DFT results

Q: What does DFT-r2SCAN give for a (10-11) slab of Yb5Si3 (P6_3/mcm) (11.9 Å thick film)?
A: The mean distance to the closest neighbouring atom is 2.842 Å, the slab thickness d between the centres of the outermost atoms is 11.00 Å and the minimum interatomic distance is 2.600 Å.

Task: estimate the DFT-PBEsol result for PdAgZnIn (F-43m).
Answer: mean density of states in a window of roughly ±0.4 eV centred on E_F 0.294 states/eV per atom

Q: What does optB88-vdW give for MgY2ScC (P4/mmm)?
A: The mean density of states in a window of roughly ±0.4 eV centred on E_F is 0.908 states/eV per atom.

Q: What does DFT-HSE06 give for Ti8PbO9 (R3m) (pair arrangement: intermediate)?
A: The mean density of states in a window of roughly ±0.4 eV centred on E_F is 0.188 states/eV per atom.